Q: What does PBE give for MgZn3Se4 [P-43m]?
A: The static dielectric constant ε0 is 9.9.